Relaxed structures from a DFT study of an O vacancy near the interface of orthorhombic HfO2(100) on amorphous Al2O3

They can include metastable forms and reference structures, such as a clean host or a free molecule. Learned potentials proposed many of the starting structures, and made any amorphous part.

A periodic cell (Al108Hf100O361, charge -2), relaxed in HSE06:
569
Lattice="11.312 11.2991 0 -11.2096 11.2991 0 0 0 24.4026" pbc="T T T"
O 3.569 8.153 0.048
O 7.167 15.26 0.05
O 1.409 3.45 0.141
O -7.638 8.132 0.089
O -6.766 10.688 0.057
O 4.519 10.737 0.115
O -4.235 15.178 0.091
O -2.665 6.152 0.152
O -3.911 8.788 0.161
O -4.987 12.763 0.162
O 6.249 12.893 0.171
O 1.431 14.673 0.171
O 4.736 15.774 0.231
O -2.711 17.428 0.177
O -1.237 10.065 0.346
O -2.325 13.48 0.434
O -6.699 15.538 0.437
O -0.159 6.502 0.51
O 10.138 10.237 0.453
O 1.814 10.957 0.509
O 9.017 13.523 0.472
O 7.631 9.175 0.563
O -9.39 11.03 0.552
O -0.16 17.658 0.619
Hf 4.212 6.346 0.918
Hf -4.836 10.889 0.898
Hf 6.501 10.986 0.946
Hf 4.175 17.65 1.039
Hf -2.412 4.274 1.135
Hf 1.961 12.929 1.123
Hf -9.281 13.029 1.121
Hf -2.445 15.592 1.123
Hf -0.206 19.606 1.066
Hf -0.193 8.363 1.208
Hf 1.114 5.116 1.383
Hf -8.047 9.675 1.444
Hf 3.292 9.685 1.442
Hf 1.119 16.318 1.444
Hf -3.734 18.642 1.399
Hf -3.752 7.216 1.491
Hf -1.382 11.936 1.539
Hf 5.581 14.313 1.475
Hf 9.949 12.022 1.603
Hf -5.644 14.199 1.551
O 3.8 13.129 1.836
O -7.435 13.014 1.879
O 5.944 6.105 2.041
O -3.11 10.902 1.973
O -0.658 15.255 2.032
O 1.539 19.805 2.014
O -0.626 4.075 2.071
O 1.556 8.579 2.051
O -5.355 6.186 2.234
O 8.169 11.184 2.152
O -1.835 7.926 2.385
O -6.182 10.14 2.433
O 0.505 1.206 2.514
O 2.849 5.688 2.466
O 5.118 10.19 2.494
O 0.475 12.444 2.474
O 7.364 14.717 2.544
O 2.869 16.905 2.512
O -1.664 19.263 2.475
O -3.865 14.695 2.588
O 1.686 3.436 2.738
O -7.431 7.952 2.713
O 3.892 8.001 2.689
O -2.914 5.67 2.771
O -0.699 10.232 2.808
O -5.155 12.475 2.777
O 6.054 12.565 2.759
O 1.662 14.68 2.788
O -2.861 17.008 2.751
O -0.675 21.674 2.914
O 0.421 6.389 3.106
O -4.164 8.523 3.118
O 2.663 10.897 3.105
O 7.127 8.491 3.182
O -8.596 10.795 3.172
O -1.839 13.022 3.224
O 4.939 15.254 3.239
O 0.478 17.537 3.191
O -1.818 1.894 3.263
O -6.28 15.219 3.262
Hf 2.16 7.411 3.726
Hf -2.467 9.631 3.678
Hf 8.814 9.65 3.7
Hf -6.889 11.902 3.72
Hf 4.387 11.938 3.72
Hf 2.13 18.69 3.745
Hf -0.09 2.939 3.769
Hf -4.671 5.098 3.835
Hf -0.125 14.188 3.755
Hf -4.602 16.437 3.785
Hf 7.617 13.091 4.036
Hf -1.368 17.682 4.047
Hf 3.109 4.095 4.084
Hf -1.388 6.349 4.051
Hf -5.956 8.593 4.068
Hf 5.329 8.642 4.071
Hf -10.433 10.87 4.118
Hf 0.826 10.854 4.073
Hf -3.671 13.135 4.103
Hf 3.119 15.375 4.103
O 5.415 6.561 4.623
O 0.97 8.822 4.634
O -8.028 13.309 4.626
O 3.23 13.32 4.639
O -1.264 15.616 4.648
O 0.992 20.11 4.646
O -1.248 4.348 4.684
O -5.816 6.571 4.704
O -3.538 11.059 4.65
O 7.726 11.053 4.697
O 0.178 1.319 5.134
O 2.431 5.829 5.085
O -2.061 8.081 5.059
O -6.56 10.343 5.11
O 4.681 10.373 5.126
O 0.213 12.589 5.104
O 2.476 17.119 5.121
O -2.02 19.417 5.113
O 6.987 14.815 5.158
O -4.294 14.868 5.174
O 3.562 8.1 5.342
O -3.141 17.142 5.338
O 1.341 3.56 5.375
O -3.189 5.806 5.354
O -7.713 8.089 5.356
O -0.922 10.336 5.385
O -5.413 12.591 5.385
O 5.851 12.586 5.378
O 1.353 14.844 5.387
O -0.844 21.645 5.45
O -0.171 6.565 5.81
O -4.666 8.813 5.807
O 6.56 8.816 5.842
O 2.086 11.054 5.824
O -2.402 13.338 5.835
O 8.86 13.323 5.845
O -0.147 17.855 5.831
O -9.157 11.061 5.859
O -6.902 15.581 5.861
O 4.376 15.58 5.852
Hf -2.543 4.062 6.379
Hf 4.222 6.343 6.358
Hf -0.283 8.604 6.355
Hf -4.766 10.847 6.369
Hf 6.494 10.861 6.39
Hf -9.253 13.099 6.384
Hf 2 13.089 6.373
Hf -2.5 15.397 6.371
Hf 4.262 17.636 6.379
Hf -0.239 19.899 6.39
Hf 0.966 5.133 6.698
Hf -3.524 7.383 6.692
Hf -8 9.647 6.728
Hf 3.262 9.659 6.716
Hf -1.262 11.911 6.694
Hf 10.004 11.922 6.722
Hf -5.728 14.166 6.729
Hf 5.537 14.154 6.721
Hf 1.01 16.427 6.701
Hf -3.465 18.705 6.698
O 6.058 6.227 7.228
O -0.716 3.962 7.298
O -5.203 6.227 7.255
O 1.535 8.548 7.282
O -2.968 10.771 7.302
O 8.294 10.778 7.332
O -7.438 13.005 7.307
O 3.822 12.997 7.294
O -0.677 15.263 7.288
O 1.589 19.841 7.296
O 0.481 1.12 7.731
O 2.735 5.663 7.671
O -1.754 7.924 7.732
O 0.518 12.412 7.705
O -3.956 14.703 7.746
O 2.785 16.942 7.698
O -6.211 10.161 7.783
O 5.046 10.165 7.796
O 7.302 14.701 7.75
O -1.699 19.23 7.766
O -2.784 16.952 7.948
O 1.622 3.381 8.022
O -2.833 5.639 7.962
O -7.362 7.91 7.975
O 3.901 7.918 7.96
O -0.635 10.154 7.98
O -5.079 12.437 8.017
O 6.184 12.438 8.022
O 1.666 14.668 8.017
O -0.58 21.457 8.019
O 0.397 6.255 8.445
O -4.096 8.47 8.453
O 7.168 8.472 8.464
O -8.553 10.743 8.506
O 2.7 10.755 8.486
O -1.826 13.034 8.474
O 9.439 13.053 8.496
O -6.305 15.259 8.487
O 4.956 15.254 8.486
O 0.449 17.555 8.454
Hf -0.178 2.847 9.02
Hf -4.653 5.124 8.984
Hf 2.13 7.35 8.963
Hf -2.425 9.664 9.032
Hf -6.827 11.866 9.021
Hf 4.433 11.869 9.018
Hf -0.138 14.141 9.003
Hf -4.597 16.431 8.975
Hf 2.176 18.648 8.981
Hf 8.84 9.671 9.056
Hf 3.103 3.982 9.344
Hf -1.41 6.353 9.326
Hf -10.418 10.761 9.291
Hf 0.835 10.756 9.266
Hf 3.147 15.289 9.331
Hf -1.359 17.661 9.332
Hf -5.887 8.533 9.384
Hf 5.373 8.538 9.377
Hf -3.628 13.126 9.394
Hf 7.634 13.127 9.41
O -5.904 6.492 9.821
O 5.354 6.493 9.809
O 0.939 8.75 9.897
O -8.019 13.246 9.926
O 3.248 13.252 9.909
O 0.993 20.051 9.916
O -1.22 4.33 9.993
O -3.571 11.095 9.955
O 7.696 11.104 9.976
O -1.185 15.626 9.966
O 2.45 5.712 10.205
O 2.494 17.009 10.218
O 0.198 1.188 10.287
O 0.253 12.48 10.263
O -4.225 14.868 10.327
O 7.03 14.864 10.345
O -2.002 8.077 10.385
O -1.949 19.384 10.404
O -3.228 5.842 10.517
O -6.533 10.296 10.486
O 4.726 10.299 10.488
O -3.18 17.15 10.501
O -7.746 8.028 10.635
O 3.514 8.028 10.621
O -0.985 10.37 10.577
O 10.278 10.378 10.606
O 1.308 3.458 10.692
O -5.491 12.625 10.684
O 5.771 12.622 10.687
O 1.354 14.752 10.671
O -4.542 8.835 11.011
O 6.717 8.84 11.009
O -2.365 13.307 11.141
O -0.195 6.575 11.17
O -9.163 10.876 11.183
O 2.1 10.874 11.162
O 8.896 13.313 11.164
O -6.877 15.516 11.216
O 4.382 15.518 11.217
O -0.149 17.873 11.173
Hf -9.338 12.849 11.495
Hf 1.934 12.85 11.469
Hf -2.668 4.129 11.63
Hf 4.08 6.253 11.588
Hf -0.25 8.694 11.608
Hf -2.613 15.431 11.605
Hf 4.134 17.552 11.599
Hf -0.197 19.997 11.628
Hf -4.773 10.805 11.671
Hf 6.491 10.805 11.68
Hf 0.784 5.015 11.876
Hf -3.429 7.368 11.935
Hf 0.857 16.316 11.864
Hf -3.373 18.674 11.935
Hf -7.885 9.502 12.1
Hf 3.378 9.505 12.079
Hf -1.239 11.885 12.118
Hf 10.023 11.892 12.149
Hf -5.891 14.018 12.185
Hf 5.379 14.024 12.18
O -5.382 6.757 12.343
O 5.879 6.751 12.334
O -0.861 4.075 12.646
O -0.802 15.357 12.608
O 2.35 5.885 12.698
O 1.49 8.486 12.746
O -2.868 10.613 12.653
O 8.394 10.624 12.677
O -7.809 13.244 12.732
O 3.468 13.232 12.71
O 2.402 17.217 12.687
O 1.535 19.786 12.775
O 0.402 1.614 12.905
O 0.465 12.875 12.874
O -4.119 14.673 12.936
O 7.144 14.671 12.951
O -2.963 5.668 13.078
O -1.631 8.037 13.079
O -0.211 10.282 13.064
O -2.906 16.963 13.051
O -1.577 19.342 13.093
O -0.152 21.593 13.083
O -6.08 9.793 13.166
O 5.177 9.784 13.165
O -5.105 12.218 13.17
O 6.16 12.218 13.178
O -7.456 7.684 13.4
O 3.802 7.668 13.379
O -3.911 8.204 13.806
O 7.339 8.225 13.783
O 1.448 15.138 13.788
O -1.861 1.914 13.895
Al -0.334 2.932 13.931
O 1.359 3.845 13.879
Al -5.657 7.722 13.888
Al 5.604 7.729 13.867
O -8.425 10.388 13.883
O 2.844 10.393 13.862
O -1.798 13.193 13.851
Al -0.247 14.204 13.866
Al 2.095 7.125 14.002
Al -2.628 9.459 14.032
Al 2.148 18.422 14.023
Al 8.639 9.456 14.051
Al 1.177 9.871 14.149
Al 2.939 14.15 14.132
O -6.815 15.043 14.121
O 4.461 15.041 14.124
Al -8.341 14.151 14.162
Al 1.219 21.156 14.184
Al -3.293 13.97 14.302
Al 7.945 13.978 14.34
O 0.298 6.326 14.42
O 0.346 17.603 14.423
Al -3.611 5.673 14.719
Al -1.146 7.305 14.688
Al -3.537 16.952 14.696
Al -1.076 18.61 14.701
O -5.362 6.021 14.795
O 5.923 6.012 14.794
Al -4.85 11.617 14.796
Al 6.419 11.609 14.799
Al -7.074 9.901 14.979
Al 4.187 9.904 14.969
Al 4.45 5.119 15.172
O 1.564 8.386 15.242
O -3.522 10.496 15.214
O 7.736 10.485 15.237
Al 4.485 16.414 15.195
O 2.742 5.783 15.321
O -1.278 8.999 15.346
Al 1.049 16.2 15.342
O 2.784 17.071 15.286
O 1.61 19.668 15.28
O -3.181 4.085 15.4
Al 0.948 4.926 15.367
O -4.236 13.096 15.448
O -3.046 15.371 15.364
O -1.211 20.302 15.359
O -6.025 8.474 15.47
O 5.213 8.452 15.456
O 7.03 13.071 15.48
O -8.92 13.37 15.524
O 2.336 13.397 15.5
O -0.343 15.018 15.492
O -0.496 3.812 15.572
O -10.526 10.911 15.618
O 0.752 10.937 15.586
O -2.392 6.559 15.701
O -2.383 17.906 15.656
O -6.229 11.282 15.772
O 5.034 11.278 15.766
O -8.045 9.896 16.497
Al -0.311 9.922 16.53
O 3.193 9.928 16.485
Al -9.602 12.173 16.491
Al 1.674 12.2 16.484
Al -1.733 15.143 16.567
Al -0.254 21.181 16.593
Al -1.923 3.914 16.661
O 4.386 4.827 16.924
Al 2.178 8.621 16.898
Al -3.103 10.236 16.908
Al 8.14 10.23 16.934
O 4.415 16.153 16.949
Al 2.239 19.904 16.944
Al -5.206 8.092 16.99
Al 6.064 8.078 16.969
Al -3.878 13.27 17.134
O 1.127 5.222 17.18
Al 7.334 13.249 17.179
O 1.175 16.486 17.17
O -2.234 2.27 17.308
O -3.468 8.568 17.287
O 7.784 8.557 17.286
O -2.136 13.551 17.268
Al 2.878 5.647 17.424
O -4.669 6.406 17.421
O -1.51 10.814 17.401
O 9.738 10.803 17.435
Al -6.952 10.962 17.462
Al 4.315 10.96 17.455
Al 2.896 16.927 17.516
O -4.609 17.684 17.462
Al -2.76 6.832 17.621
Al -2.616 18.136 17.592
O 0.417 1.348 17.736
O 3.052 7.364 17.702
O -3.97 11.576 17.685
O 7.276 11.558 17.75
O 0.487 12.643 17.743
O 3.128 18.648 17.748
O 0.696 9.149 17.763
O -8.452 11.941 17.828
O 2.851 11.995 17.816
O -4.712 14.536 17.844
O 6.431 14.489 17.843
O -1.74 16.4 17.75
O 0.803 20.491 17.833
O -5.952 9.391 17.908
O 5.309 9.389 17.851
Al -5.355 16.099 17.898
Al 5.913 16.115 17.901
O -2.295 5.045 17.963
O -0.934 18.626 18.093
O -1.006 7.147 18.214
Al -1.173 12.409 18.3
Al 10.08 12.412 18.273
Al -0.003 17.102 18.416
Al 0.183 5.851 18.552
O -6.182 11.623 18.975
O 5.056 11.457 19.066
Al -9.617 12.386 19.136
Al 1.688 12.437 19.136
O 3.072 5.346 19.24
Al 0.008 8.33 19.253
O 3.159 16.641 19.31
Al 0.059 19.584 19.301
O 1.184 7.008 19.434
Al -4.357 11.438 19.396
O 1.175 18.209 19.375
Al 6.94 11.353 19.48
O -3.121 17.959 19.527
Al -6.289 9.182 19.596
Al 4.963 9.28 19.555
O 1.659 2.855 19.688
O -3.33 6.767 19.711
Al 3.027 7.263 19.687
O 4.93 7.497 19.696
O -1.044 13.521 19.75
O 1.711 14.192 19.708
O -5.415 16.215 19.677
O 5.864 16.19 19.668
Al 3.016 18.515 19.741
O -1.11 2.136 19.769
O -0.46 4.752 19.761
O -6.298 7.452 19.837
O -8.067 9.181 19.817
O 3.179 9.217 19.782
Al -2.269 5.129 19.946
O 0.517 11.193 19.936
O -2.368 11.542 19.86
O -0.437 16.145 19.917
O -10.777 11.144 19.951
O 8.831 11.476 19.97
Al 6.305 6.517 20.051
O -1.51 8.884 20.108
Al 3.035 3.89 20.189
O -1.462 20.098 20.241
O -3.192 3.696 20.307
Al -5.008 6.418 20.323
O 6.469 9.874 20.331
O -4.839 10.002 20.306
O 6.837 12.905 20.322
O -4.354 12.972 20.256
O -6.784 14.129 20.286
O 4.473 14.106 20.346
Al 3.096 15.19 20.255
Al -2.155 16.532 20.288
Al 0.085 3.22 20.385
Al -6.843 12.379 20.403
Al 0.147 14.579 20.415
O -3.123 15.102 20.411
O -8.509 11.865 20.474
O 2.779 11.894 20.488
Al 4.48 12.348 20.467
Al 6.292 14.648 20.497
Al -4.966 14.67 20.5
Al -1.026 10.554 20.627
Al -2.61 13.344 20.605
Al 8.621 13.282 20.628
Al -9.248 10.213 20.714
Al 2.037 10.251 20.711
Al 10.197 10.497 20.694
O 0.776 8.969 20.927
O 0.862 20.193 20.94
Al -2.41 7.669 21.125
Al -2.736 19.031 21.134
O -1.985 5.981 21.56
O 6.84 6.858 21.642
O 2.971 7.222 21.698
O -1.914 17.541 21.719
O 3.044 18.466 21.765
O 2.521 4.304 21.879
O 5.072 11.521 21.932
O -6.234 11.621 21.909
O 2.524 15.629 21.929
O -3.577 8.659 22.045
O 0.236 2.799 22.092
O -4.916 6.219 22.062
Al 6.445 10.128 22.142
Al -4.981 10.273 22.053
O 0.284 14.09 22.116
O 7.952 9.053 22.171
O -5.051 14.606 22.306
O 6.268 14.757 22.3
O 0.477 6.357 22.408
Al 0.279 8.107 22.368
O -8.494 10.118 22.376
O 2.755 10.113 22.387
O 10.413 10.517 22.433
O -1.02 10.571 22.372
O -2.471 13.348 22.366
O 8.796 13.371 22.386
Al 0.187 19.547 22.441
O 5.272 8.799 22.526
O -6.027 8.875 22.476
O 0.464 17.782 22.512
Al 2.157 5.921 22.585
Al 2.102 17.25 22.642
Al 3.55 8.563 22.736
Al -7.739 8.55 22.771
Al 1.806 3.011 22.888
O -1.437 7.997 22.856
Al 1.864 14.29 22.912
Al -4.764 7.76 23.08
Al 3.742 11.444 23.106
Al -7.564 11.464 23.097
Al 6.086 7.29 23.182
Al -1.225 6.022 23.279
Al -2.443 9.591 23.339
O -3.836 10.864 23.288
Al -1.081 2.518 23.399
O 7.407 11.028 23.421
O -8.439 12.949 23.38
O 2.817 12.912 23.383
Al 7.353 13.72 23.434
Al -1.052 13.813 23.395
Al -5.591 15.883 23.446
Al 6.088 16.235 23.393
Al -1.207 17.4 23.411
Al -3.865 13.669 23.483
O -1.303 19.37 23.496
Al 8.827 9.686 23.58
O -1.282 15.561 23.746
O -1.24 4.262 23.772
O 0.798 8.938 23.793
Al 0.257 10.677 23.781
O 0.99 20.303 23.807
Al 0.404 22.039 23.842
O -0.07 1.211 24.235
O -0.114 12.425 24.213
O 2.418 5.833 24.303
O -5.348 6.663 24.324
O 2.444 17.113 24.364
